## BaSrHfSnO₆ (space group #47), +1.6% [010] uniaxial strain
LDA results
electron effective mass: 0.34 electron masses

## In₃GaTe₄ (space group #156), (0001) in-plane biaxial strain of -2%
r2SCAN+D3(BJ) results
electron effective mass: 0.37 electron masses

## Ga₄Se₃S (space group #156), (0001) in-plane biaxial strain of -4.5%, no out-of-plane cell relaxation
rev-vdW-DF2 results
electron effective mass: 0.35 electron masses

## zirconium titanate (space group #65), (001) in-plane biaxial strain of +1%
LDA results
remark: doubtful
electron effective mass: 0.86 electron masses

## H₂Sb₂HfO₆ (space group #164)
PBE+D3(BJ) results
electron effective mass: 0.54 electron masses

## SnHf₃O₈ (space group #12), in the SnGe₃O₈ lattice
PBE results
remark: doubtful: the cells may differ in a second way, such as a distortion that only some of them made, so their differences needn't come from the stated change
electron effective mass: 0.56 electron masses

## InGaS₃ (space group #8), in the InGaSe₃ lattice
LDA results
remark: doubtful: the gap is so narrow that the bands may be inverted
electron effective mass: 0.24 electron masses

## Ba₂TiSnO₆ (space group #123), +2% [001] uniaxial strain
r2SCAN+rVV10 results
electron effective mass: 0.39 electron masses

## Zn5S3Se2 (space group R3m), at 2 GPa
PBE results
electron effective mass: 0.16 electron masses

## AuFeV₂O₇ (space group #5)
PBE results
remark: doubtful
electron effective mass: 2.03 electron masses

## MgHgZnTe₃ (space group #21)
PBEsol results
electron effective mass: 0.07 electron masses

## SrPbZr₂O₆ (space group #25), pressure: 2.5 GPa
PBEsol results
remark: doubtful
electron effective mass: 1.27 electron masses

## PbCd3Se4 (space group Cm), -2.4% biaxial strain in the (100) plane
LDA results
remark: doubtful: the k-points may have missed a band edge, or a crossing of bands
electron effective mass: 0.36 electron masses

## tetragonal tungsten trioxide (space group #129), (100) in-plane biaxial strain of -1.5%, no out-of-plane cell relaxation
r2SCAN results
remark: doubtful
electron effective mass: 0.27 electron masses
measured: unstrained WO3 (P21/c): electron mass 0.9 m_e (298 K, approximate value)

## In₂GaP₂Sb (space group #156)
r2SCAN results
electron effective mass: 0.05 electron masses

## NaAlTe₂ (space group #140)
WC results
electron effective mass: 0.28 electron masses

## Ba₃SrNb₂O₉ (space group #194), +1.5% [11̄00] uniaxial strain
PBEsol results
remark: doubtful
electron effective mass: 1.55 electron masses

## Pb₂CrMoO₈ (space group #119)
PBE results
remark: doubtful
electron effective mass: 1.33 electron masses

## calcite-type cadmium carbonate, (101̄0) in-plane biaxial strain of +0.75%
PBE results
electron effective mass: 0.56 electron masses

## Zn₄Te₃Se (space group #215)
PBE results
electron effective mass: 0.09 electron masses

## Sr2HfTiO6 (space group Pmm2)
PBE results
electron effective mass: 2.21 electron masses

## CaH₂GeO₄ (space group #122), pressure: 6 GPa
PBEsol results
electron effective mass: 0.44 electron masses

## BiInSe₂Te (space group #160)
LDA results
remark: doubtful: the gap is so narrow that the bands may be inverted
electron effective mass: 0.18 electron masses

## Cs2S3 (space group Cmc21), +5.4% shear strain between [010] and [001]
PW91 results
electron effective mass: 0.67 electron masses

## SnSiGeO₆ (space group #1), (001) in-plane biaxial strain of -3%
PBE results
electron effective mass: 0.48 electron masses

## Al₅Ga₂N₇ (space group #160)
LDA results
electron effective mass: 0.39 electron masses

## Mg₂CdZn₅S₈ (space group #160)
PBE results
electron effective mass: 0.18 electron masses

## ZrSiC2 (space group P63mc)
TPSS results
electron effective mass: 0.23 electron masses

## Cd3In2GeO8 (space group Cm), -3% uniaxial strain along [100], other dimensions held
LDA results
electron effective mass: 0.17 electron masses

## AlSiGeTaO8 (space group I-4m2)
r2SCAN results
electron effective mass: 1.10 electron masses

## InGaSe₂ (space group #160)
LDA results
remark: doubtful: the gap is so narrow that the bands may be inverted
electron effective mass: 0.05 electron masses

## K₃ScF₂Cl₄ (space group #139)
r2SCAN results
electron effective mass: 2.86 electron masses